DFT results

Crystal & Space group & Case & Method & Remark & Result \\
\hline
BiSb3SeTe5 & R3m & +0.75% [100]/[010] shear strain & PBE+D3(BJ) & - & mean distance to the nearest neighbour 3.005 Å; shortest distance from Bi to its first shell of neighbours 2.892 Å; longest distance from Bi to its first shell of neighbours 3.215 Å \\
TaW3 & Cmmm & - & DFT (PBEsol) & - & volume 16 Å³ per atom \\
Hf2CO & R-3m & - & revTPSS & - & density of states within about 0.2 eV of the Fermi level 0.261 states/eV per atom; mean Fermi velocity 7.307 10⁵ m/s \\
ordered Ge0.5Sn0.5O2 & Cmmm & - & DFT-LDA & without LO-TO splitting & top optical phonon 797 cm⁻¹ \\
NbSSe & P-6m2 & +0.75% equibiaxial strain in (0001) & PBE+D3(BJ) & doubtful & density of states within about 0.4 eV of the Fermi level 0.695 states/eV per atom \\
Zn2GaSc3O8 & R-3m & - & DFT (PBEsol) & - & static permittivity 16 \\
NaLaCo2F8 & I422 & - & r2SCAN meta-GGA & - & net moment 0.5 μB per atom \\
W2Ti2C3Si & P-3m1 & - & r2SCAN meta-GGA & - & lattice constant a 3.079 Å; lattice constant c 22.42 Å; density 9.516 g/cm³; mean distance to the nearest neighbour 2.195 Å; shortest distance from Si to its first shell of neighbours 2.575 Å; longest distance from Si to its first shell of neighbours 2.667 Å \\